Calculated properties

crystal & theory & specific resistance [fΩ m²] \\
\hline
intergranular boundary parallel to (10-14) in Ru & r²SCAN (CP2K, on a learned potential's structure, mesh ang: 28, transmission mesh ang: 130) & 0.606 \\
Σ = 7 (123) CSL boundary in iridium (second structure) with interstitial silicon in cavity 3 & LDA (CP2K, on a learned potential's structure) & 0.759 \\
a Σ19(331) grain boundary in Ir with N in hole 1 & LDA (CP2K, on a learned potential's structure, grid ry: 600, mesh ang: 28, transmission mesh ang: 130) & 0.744 \\
a Σ7(123) grain boundary in W with N in hole 1 & r²SCAN (CP2K, on a learned potential's structure, mesh ang: 28, transmission mesh ang: 130) & 1.290 \\
a Σ5 twist (100) grain boundary in Cu, second form & r²SCAN (our DFT code, on a learned potential's structure, transmission mesh ang: 130) & 0.185 \\
(11-23) grain boundary in ruthenium with carbon occupying interstitial position 3 & r²SCAN (CP2K, on a learned potential's structure, mesh ang: 28, transmission mesh ang: 130) & 0.595 \\
Ru (10-13) grain boundary with N at interstitial site 1 and substitutional O at the tight site & r²SCAN (CP2K, on a learned potential's structure, mesh ang: 28, transmission mesh ang: 130) & 0.677 \\
O-doped W Σ3(110) twist GB (dopant on the small-volume substitutional site) & LDA (CP2K, on a learned potential's structure, mesh ang: 28, transmission mesh ang: 130) & 1.752 \\
Σ9(114) grain boundary in Cu with C in hole 1 and O in hole 2 and O in hole 3 and C for its roomy atom & r²SCAN (CP2K, on a learned potential's structure) & 2.145 \\
Σ = 3 (112) boundary in molybdenum with the atom at its spacious site removed (2-fold cell) & LDA (CP2K, on a learned potential's structure, transmission mesh ang: 130) & 0.892 \\
Cu Σ11(113) GB (3× cell) + O_Cu (loose site) + vacancy (tight site) & LDA (CP2K, on a learned potential's structure, mesh ang: 28, transmission mesh ang: 130) & 0.536 \\
Σ5(310) grain boundary in Mo with C in hole 1 and C in hole 3 and S for its roomy atom and S for its tight atom, in a 3-fold cell & LDA (CP2K, on a learned potential's structure, mesh ang: 28, transmission mesh ang: 130) & 1.245 \\